{"formula": "Ca2PtO4", "sg": "Imma", "xc": "PBEsol", "lowest optical phonon frequency at Γ (imaginary shown as negative) [1/cm]": 119.2}
{"formula": "ordered Zr0.25Ti0.25Hf0.5O2", "sg": "C222", "xc": "r²SCAN", "lowest optical phonon frequency at Γ (imaginary shown as negative) [1/cm]": 99.05, "directionally averaged lattice thermal conductivity κL at 300 K [W m-1 K-1]": 8.742, "direction-averaged lattice contribution to the thermal conductivity at 300 K with every element isotopically pure [W m-1 K-1]": 8.777}
{"formula": "ordered ZnS0.25Se0.5Te0.25", "sg": "P3m1", "xc": "PET-OMat-S (machine-learned potential)", "lowest optical phonon frequency at Γ (imaginary shown as negative) [1/cm]": 33.46, "directionally averaged lattice thermal conductivity κL at 300 K [W m-1 K-1]": 7.327, "in-plane (⊥ c) lattice thermal conductivity at 300 K [W m-1 K-1]": 8.077, "κL,c(300 K) [W m-1 K-1]": 5.829, "direction-averaged lattice contribution to the thermal conductivity at 300 K with every element isotopically pure [W m-1 K-1]": 7.576}
{"formula": "ordered Rb0.5Na0.5TlBr0.5Cl1.5", "sg": "Pm", "xc": "r²SCAN", "lowest optical phonon frequency at Γ (imaginary shown as negative) [1/cm]": 25.26, "average high-frequency dielectric constant": 3.099, "isotropically averaged refractive index n(λ → ∞)": 1.760}
{"formula": "TiNbRu2", "sg": "P4/mmm", "xc": "PBEsol", "lowest optical phonon frequency at Γ (imaginary shown as negative) [1/cm]": 113.6}
{"formula": "intermetallic HfNi6Al", "sg": "P-6m2", "xc": "PBEsol", "lowest optical phonon frequency at Γ (imaginary shown as negative) [1/cm]": 102.4, "basal-plane ρe-ph at 300 K [μΩ-cm]": 37.34, "phonon-limited resistivity along the c axis at 300 K [μΩ-cm]": 17.56, "dimensionless electron–phonon coupling λel-ph": 0.186, "electron MFP at 300 K [nm]": 9.956}
{"formula": "Li3PSe4", "sg": "Pmn21", "case": "at 6 GPa", "xc": "r²SCAN", "lowest optical phonon frequency at Γ (imaginary shown as negative) [1/cm]": 25.55, "average high-frequency dielectric constant": 5.102, "isotropically averaged refractive index n(λ → ∞)": 2.259}
{"formula": "AlIn2BAs4", "sg": "Amm2", "case": "under 3 GPa pressure", "xc": "PBEsol", "lowest optical phonon frequency at Γ (imaginary shown as negative) [1/cm]": 36.63}
{"formula": "Co4Ni5", "sg": "I4/mmm", "xc": "r²SCAN", "lowest optical phonon frequency at Γ (imaginary shown as negative) [1/cm]": 160.0}
{"formula": "intermetallic ZrTaNb", "sg": "I4mm", "xc": "PET-OMat-S (machine-learned potential)", "lowest optical phonon frequency at Γ (imaginary shown as negative) [1/cm]": 123.5}
{"formula": "intermetallic MoPt2", "sg": "Immm", "case": "-3% strain applied along the [010] axis", "xc": "r²SCAN", "lowest optical phonon frequency at Γ (imaginary shown as negative) [1/cm]": 114.5}
{"formula": "TaTiPd2", "sg": "P4mm", "xc": "HSE06", "lowest optical phonon frequency at Γ (imaginary shown as negative) [1/cm]": 130.1}
{"formula": "φ-In2Ag", "case": "under biaxial strain of -3% in the (001) plane, other dimensions fixed", "xc": "PET-MAD-S 1.6 (machine-learned potential)", "lowest optical phonon frequency at Γ (imaginary shown as negative) [1/cm]": 38.50}
{"formula": "Al3B2As5", "sg": "R3m", "case": "under biaxial strain of +2.4% in the (10-10) plane, other dimensions fixed", "xc": "PBEsol", "lowest optical phonon frequency at Γ (imaginary shown as negative) [1/cm]": 53.19}
{"formula": "ordered In0.75Al0.25Sb0.75As0.25", "sg": "Pmm2", "xc": "PET-OMat-S (machine-learned potential)", "lowest optical phonon frequency at Γ (imaginary shown as negative) [1/cm]": 35.43}
{"formula": "CuSrO6I", "sg": "P312", "case": "under uniaxial strain of +1.5% in the [1-100] direction, other dimensions fixed", "xc": "PBEsol", "lowest optical phonon frequency at Γ (imaginary shown as negative) [1/cm]": 116.8}
{"formula": "strontium gallium niobium oxide Sr2GaNbO6", "sg": "I4/m", "xc": "PET-OMAD-S (machine-learned potential)", "lowest optical phonon frequency at Γ (imaginary shown as negative) [1/cm]": 26.55}
{"formula": "intermetallic Zr2TiAu", "sg": "P4/mmm", "xc": "PET-OMat-S (machine-learned potential)", "lowest optical phonon frequency at Γ (imaginary shown as negative) [1/cm]": 86.42}
{"formula": "AgYSrSSe2", "sg": "Cmcm", "xc": "PBEsol", "lowest optical phonon frequency at Γ (imaginary shown as negative) [1/cm]": 55.00, "average high-frequency dielectric constant": 7.621, "directionally averaged lattice thermal conductivity κL at 300 K [W m-1 K-1]": 1.806, "direction-averaged lattice contribution to the thermal conductivity at 300 K with every element isotopically pure [W m-1 K-1]": 1.817, "isotropically averaged refractive index n(λ → ∞)": 2.761}
{"formula": "intermetallic Ir2NiAu2", "sg": "R-3m", "xc": "PET-OMat-S (machine-learned potential)", "lowest optical phonon frequency at Γ (imaginary shown as negative) [1/cm]": 45.14}
{"formula": "PtRhAl2", "sg": "I4/mmm", "xc": "r²SCAN", "lowest optical phonon frequency at Γ (imaginary shown as negative) [1/cm]": 56.54}
{"formula": "SrBaAsI", "sg": "R3m", "case": "+1.6% equibiaxial strain in (11-20)", "xc": "HSE06", "lowest optical phonon frequency at Γ (imaginary shown as negative) [1/cm]": 43.60}
{"formula": "Sn2F3Cl", "sg": "Cmcm", "xc": "PBEsol", "lowest optical phonon frequency at Γ (imaginary shown as negative) [1/cm]": -49.27, "average high-frequency dielectric constant": 3.936, "isotropically averaged refractive index n(λ → ∞)": 1.984}
{"formula": "SnVSSe3", "sg": "Cm", "xc": "rVV10", "remark": "doubtful: it relaxed to a cell whose proportions differ from the given one's by over 8%", "lowest optical phonon frequency at Γ (imaginary shown as negative) [1/cm]": 25.62}